First-principles data

| crystal | symmetry | system | theory | remark | result |
|---|---|---|---|---|---|
| K2Zr(BO3)2 | R-3m | nitrogen substituting for oxygen | HSE06 hybrid DFT | - | (-1/0) charge transition level above the VBM 2.37 eV; (-1/0) charge transition level below the CBM 2.92 eV |
| wurtzite-stannite Cu2HgGeS4 | Pmn2_1 | chromium substituting for copper | r²SCAN with HSE06 band edges | - | (0/+1) charge transition level above the VBM 0.94 eV; (0/+1) charge transition level below the CBM 0.25 eV |
| Sr4RhTaO8 | Cmmm | vacancy on the oxygen sublattice, 4i position, fractional coordinates 0, 0.16, 0 | DD-RSH-CAM | further charges may be stable | (+1/+2) charge transition level above the VBM 1.74 eV; (+1/+2) charge transition level below the CBM 3.42 eV; (0/+1) charge transition level above the VBM 2.63 eV; (0/+1) charge transition level below the CBM 2.53 eV |
| chalcopyrite GaAlN2 | - | vacancy on the nitrogen sublattice | r²SCAN with HSE06 band edges | - | (+2/+3) charge transition level above the VBM 0.51 eV; (+2/+3) charge transition level below the CBM 3.72 eV; (+1/+2) charge transition level above the VBM 0.69 eV; (+1/+2) charge transition level below the CBM 3.54 eV; (0/+1) charge transition level above the VBM 3.48 eV; (0/+1) charge transition level below the CBM 0.75 eV |
| nordenskiöldine (CaSn(BO3)2) | - | calcium-on-tin antisite defect | r²SCAN with HSE06 band edges | further charges may be stable | (-2/-1) charge transition level above the VBM 2.52 eV; (-2/-1) charge transition level below the CBM 3.36 eV |
| K4Na2Si6O15 | C2/c | fluorine substituting for oxygen, at (0.14, 0.11, 0.62), Wyckoff 8f | r²SCAN with HSE06 band edges | - | (-1/+1) charge transition level above the VBM 4.99 eV; (-1/+1) charge transition level below the CBM 1.00 eV |
| HfO2 | Pca21 | Mg on Hf's site next to a vacancy of O | HSE06 hybrid DFT | the host may rearrange around Mg_Hf–v_O(+2) | (0/+2) charge transition level above the VBM 1.14 eV; (0/+2) charge transition level below the CBM 4.95 eV |
| barium orthoarsenate | R-3m | lanthanum substituting for barium, Wyckoff position 3a (0, 0, 0) | HSE06 hybrid DFT | - | (-1/+1) charge transition level above the VBM 4.50 eV; (-1/+1) charge transition level below the CBM 1.79 eV |
| BeSiAsP | I212121 | Li on Be's site | HSE06 hybrid DFT | - | (-1/0) charge transition level above the VBM 0.07 eV; (-1/0) charge transition level below the CBM 1.46 eV |
| Cs3ZnH5 | I4/mcm | copper interstitial | HSE06 hybrid DFT | - | (0/+1) charge transition level above the VBM 2.98 eV; (0/+1) charge transition level below the CBM 0.73 eV; (-1/0) charge transition level above the VBM 3.30 eV; (-1/0) charge transition level below the CBM 0.41 eV |
| Cd2AsCl2 | P2_1/c | oxygen substituting for chlorine, 4e Wyckoff site, (x, y, z) = (0.42, 0.2, 0.92) | HSE06 hybrid DFT | - | (-1/0) charge transition level above the VBM 0.03 eV; (-1/0) charge transition level below the CBM 1.88 eV |
| barium tetratitanate | Pmmn | vacancy on the barium sublattice | r²SCAN with HSE06 band edges | - | (+3/+4) charge transition level above the VBM 0.11 eV; (+3/+4) charge transition level below the CBM 4.32 eV; (+2/+3) charge transition level above the VBM 0.79 eV; (+2/+3) charge transition level below the CBM 3.64 eV; (+1/+2) charge transition level above the VBM 1.16 eV; (+1/+2) charge transition level below the CBM 3.27 eV |
| Cs3B6H12Se4Br | P6_3mc | vacancy on the bromine sublattice | r²SCAN with HSE06 band edges | - | (0/+1) charge transition level above the VBM 4.18 eV; (0/+1) charge transition level below the CBM 1.44 eV |
| diamond cubic silicon | Fd-3m | complex formed by a substitutional gallium impurity and a substitutional selenium impurity | HSE06 hybrid DFT | - | (0/+1) charge transition level above the VBM 0.96 eV; (0/+1) charge transition level below the CBM 0.19 eV |
| CuNiSbS3 | P212121 | N on S's site, site 4a at 0.21 0.13 0.91 | r²SCAN with HSE06 band edges | - | (-1/+1) charge transition level above the VBM 0.16 eV; (-1/+1) charge transition level below the CBM 1.27 eV |
| β-mercuric sulfide | - | sulfur-on-mercury antisite defect | r²SCAN+rVV10 with HSE06 band edges | further charges may be stable | (+1/+2) charge transition level above the VBM 0.14 eV; (+1/+2) charge transition level below the CBM 0.26 eV; (0/+1) charge transition level above the VBM 0.29 eV; (0/+1) charge transition level below the CBM 0.10 eV |
| BaNb2O4 | Pbcm | vacancy on the oxygen sublattice, Wyckoff position 4d (0.48, 0.65, 0.25) | HSE06 hybrid DFT | - | (-1/0) charge transition level above the VBM 1.12 eV; (-1/0) charge transition level below the CBM 0.34 eV |
| HgZnSe2 | I-42d | selenium-on-mercury antisite defect | HSE06 hybrid DFT | further charges may be stable | (+1/+2) charge transition level above the VBM 0.06 eV; (+1/+2) charge transition level below the CBM 0.94 eV; (0/+1) charge transition level above the VBM 0.28 eV; (0/+1) charge transition level below the CBM 0.72 eV |
| BaZn(BO3)F | P-6 | O vacancy | HSE06 hybrid DFT | further charges may be stable | (0/+2) charge transition level above the VBM 3.03 eV; (0/+2) charge transition level below the CBM 2.45 eV |
| trigonal hafnium molybdate | P-31c | molybdenum-on-hafnium antisite defect, crystallographic site 2b, atomic coordinates (0, 0, 0) | DD-RSH-CAM | - | (+1/+2) charge transition level above the VBM 2.63 eV; (+1/+2) charge transition level below the CBM 3.61 eV; (0/+1) charge transition level above the VBM 3.37 eV; (0/+1) charge transition level below the CBM 2.87 eV; (-1/0) charge transition level above the VBM 4.45 eV; (-1/0) charge transition level below the CBM 1.79 eV |
| beta-silicon nitride | P6_3/m | complex formed by phosphorus substituting for silicon and phosphorus substituting for silicon | PBE0 | - | (0/+2) charge transition level above the VBM 3.27 eV; (-2/0) charge transition level above the VBM 4.97 eV |
| aluminum oxide | Pbcn | titanium substituting for aluminum | HSE06 hybrid DFT | - | (0/+1) charge transition level above the VBM 3.71 eV; (0/+1) charge transition level below the CBM 3.78 eV; (-1/0) charge transition level above the VBM 6.07 eV; (-1/0) charge transition level below the CBM 1.42 eV |
| Na5Pr4Si4O16F | I-4 | vacancy on the fluorine sublattice | HSE06 hybrid DFT | 4f levels left out | (0/+1) charge transition level above the VBM 4.93 eV; (0/+1) charge transition level below the CBM 1.31 eV; (-1/0) charge transition level above the VBM 5.67 eV; (-1/0) charge transition level below the CBM 0.57 eV |
| cubic STO | Pm-3m | tantalum substituting for strontium | HSE06 hybrid DFT | The perfect crystal gains by a distortion that a defect or a carrier set off in another calculation, so it is probably unstable at 0 K, and these numbers are for the undistorted form | (+2/+3) charge transition level above the VBM 3.27 eV; (+2/+3) charge transition level below the CBM 0.06 eV |